First-principles data

Within HSE06, the complex formed by an O monovacancy and a substitutional Zr impurity at the Hf site in monoclinic hafnium oxide (charge +1, spin 1/2, on the O site with 3 Hf at a mean 2.08 Å, about C1 symmetry, nucleus: Hf with 6 O at 2.03 to 2.16 Å, 4.1 Å from the atom with the most spin) (remark: the isotropic part lacks core polarization) is found to have a ¹⁷⁷Hf A-tensor eigenvalue of smallest magnitude of 82.0 MHz, an intermediate-magnitude principal value of the ¹⁷⁷Hf hyperfine tensor of 85.4 MHz and a hafnium-177 hyperfine interaction tensor eigenvalue farthest from zero of 108 MHz. Within BEEF-vdW on rev-vdW-DF2 geometries, an ordered monolayer of the aminosilane C16H37NSi (O-H* + R-SiMe2(NMe2) → O-SiMe2R* + HNMe2, R = dodecyl) on fully OH-capped 4H-SiC(0001) surface, one OH per topmost Si (2.44 molecules per nm², 1 per cell) (remark: this kind of calculation missed its lab check; on the hexagonally stacked one of this polytype's two terraces; such changes were mostly too negative; the uncoated slab has two close forms, which differ in work function) is found to have a coating-induced work function change Δφ from the vacuum level shift under flat-band conditions of -0.18 eV.